Computed values

crystal & symmetry & case & functional & formation energy per atom [eV per atom] & experiment \\
\hline
ZnAg$_{3}$F$_{6}$ & P2$_{1}$/c, #14 & - & r2SCAN meta-GGA & -1.6 & - \\
GaHgSbTe & Pmn2$_{1}$, #31 & - & r²SCAN+rVV10 & -0.2 & - \\
GaCuCa$_{2}$ & P2$_{1}$/m, #11 & - & DFT (PBEsol) & -0.3 & - \\
SrB$_{2}$O$_{4}$ & Pbcn, #60 & - & HSE06 hybrid DFT & -2.8 & - \\
AlZnAsSe & Pmm2, #25 & - & r²SCAN+rVV10 & -0.7 & - \\
Cu$_{2}$SiS$_{3}$ & Cmc2$_{1}$, #36 & - & HSE06 hybrid DFT & -0.6 & - \\
Y$_{3}$Si$_{6}$N$_{11}$ & P4bm, #100 & - & r2SCAN meta-GGA & -1.5 & - \\
K2NiF4-type MgRb$_{2}$F$_{4}$ & I4/mmm, #139 & - & r2SCAN meta-GGA & -3.4 & - \\
Zr$_{30}$Hf$_{6}$C$_{36}$O & Pm, #6 & nonmagnetic calculation & r2SCAN meta-GGA & -1.0 & - \\
IrSi$_{64}$ & R$\bar{3}$m, #166 & - & r2SCAN meta-GGA & 0.0 & - \\
Al$_{5}$CoMn & P4/mmm, #123 & - & r2SCAN meta-GGA & -0.3 & - \\
Ga$_{2}$Ca$_{3}$O$_{6}$ & P2$_{1}$/c, #14 & - & HSE06 hybrid DFT & -2.5 & - \\
InCo$_{2}$Ge & Fm$\bar{3}$m, #225 & - & r2SCAN meta-GGA & 0.2 & - \\
TaCuO$_{3}$ & C2/m, #12 & - & r²SCAN0 & -2.4 & - \\
Zn$_{4}$CuRh$_{3}$ & I4/mmm, #139 & - & r2SCAN meta-GGA & -0.4 & - \\
PtSb$_{15}$Si$_{16}$Te$_{48}$ & P1, #1 & - & r²SCAN+rVV10 & -0.1 & - \\
Na₃ScBr₆ & P-31c, No. 163 & - & r²SCAN+rVV10 & -1.8 & - \\
Y$_{4}$TeS$_{2}$ & R$\bar{3}$m, #166 & - & r²SCAN+D4 & -1.7 & - \\
SnS$_{2}$ & Fd$\bar{3}$m, #227 & - & r2SCAN meta-GGA & -0.5 & SnS2 (P-3m1): formation enthalpy -167 kJ/mol (298 K) \\
Hg2WO4 & C2/c & - & r2SCAN meta-GGA & -1.5 & Hg2WO4 (phase not stated): formation enthalpy -958 kJ/mol (298 K) \\
CrGaO$_{3}$ & R$\bar{3}$, #148 & - & r²SCAN+U & -2.3 & - \\
AuCu$_{4}$Er & F$\bar{4}$3m, #216 & - & r2SCAN meta-GGA & -0.4 & - \\
NaPO$_{3}$ & P$\bar{1}$, #2 & - & r²SCAN0 & -2.4 & NaPO3 (phase not stated): formation enthalpy -288.6 kcal/mol (298 K) \\
La$_{2}$NF & R$\bar{3}$m, #166 & - & r2SCAN meta-GGA & -2.3 & - \\